- third transition state in the aqueous cleavage of the Ti-O bond of Ti(OH)3-OTi(OH)3 (a cluster model of TiO2) by HF with H3O⁺, 3 further explicit waters, etchant at 1 mol/L, its parts already together, a path on which the metal first binds the new group; at this point: Ti-O breaks: ωB97M-V/SMD//B3LYP-D4 intrinsic atomic orbital charge on the central Ti 1.56 e, intrinsic atomic orbital charge on the leaving O -0.74 e